CuFeO₅P in #15
functional: r2SCANh
r²SCANh bandgap E_g: 2.69 eV
offset of the lowest direct bandgap above the fundamental bandgap with the r2SCANh hybrid functional: 0.00 eV

FeB₂O₄ in #2
functional: r2SCANh
r²SCANh bandgap E_g: 2.81 eV
offset of the lowest direct bandgap above the fundamental bandgap with the r2SCANh hybrid functional: 0.03 eV

vanadium antimonate in #109
functional: r2SCANh
r²SCANh bandgap E_g: 1.36 eV
offset of the lowest direct bandgap above the fundamental bandgap with the r2SCANh hybrid functional: 0.61 eV

Ba6FeO7 in Immm
functional: r2SCANh
r²SCANh bandgap E_g: 1.50 eV
offset of the lowest direct bandgap above the fundamental bandgap with the r2SCANh hybrid functional: 0.43 eV